| Formula | Symmetry | System | Method | Result |
|---|---|---|---|---|
| NbBSe | R-3m | +0.75% strain applied along the [1-100] axis | PBEsol+DMFT | max. long-lived d moment (PM state) 0.090 Bohr magnetons; maximum equal-time d-shell moment 1.681 Bohr magnetons; quasi-particle mass in units of the bare band mass 1.056 |
| YRh₂PtB (yttrium rhodium platinum boride) | P4/mmm | - | PBEsol+DMFT | max. long-lived d moment (PM state) 0.000 Bohr magnetons; maximum equal-time d-shell moment 1.189 Bohr magnetons |
| V4ZnAlN2 | P-6m2 | - | PBEsol+DMFT | max. long-lived d moment (PM state) 0.237 Bohr magnetons; maximum equal-time d-shell moment 1.873 Bohr magnetons; quasi-particle mass in units of the bare band mass 1.329 |
| LaNiAs (lanthanum nickel arsenide) | I4₁md | - | PBEsol+DMFT | max. long-lived d moment (PM state) 0.065 Bohr magnetons; maximum equal-time d-shell moment 0.988 Bohr magnetons; quasi-particle mass in units of the bare band mass 1.180 |